With PET-MAD-S 1.6 (machine-learned potential), we obtain for ordered Cd$_{0.25}$Hg$_{0.75}$Se$_{0.75}$Te$_{0.25}$ [R3m, no. 160] (remark: without LO-TO splitting) an ω$_{max}$(Γ) of 169 cm⁻¹.
Calculations on Pb$_3$InO [Pm$\bar{3}$m, no. 221] with LDA+U (remark: without LO-TO splitting) yield an ω$_{max}$(Γ) of 145 cm⁻¹.
Calculations on CsZn4Bi3 [No. 123] with DFT (r2SCAN) (remark: without LO-TO splitting) yield an ω$_{max}$(Γ) of 165 cm⁻¹.
With PET-OMat-S (machine-learned potential), we obtain for MgSe$_2$ [R$\bar{3}$m, no. 166] (ε$_{biax}$ = +1.2% in the (0001) plane) (remark: without LO-TO splitting) an ω$_{max}$(Γ) of 266 cm⁻¹.